DFT results

bulk layered hexagonal (P63/mmc) AlN by r2SCAN+rVV10 (remark: not checked against measurements) => volume per cation 19.31 Å³, energy relative to the bulk wurtzite (P63mc) phase 211.8 meV per cation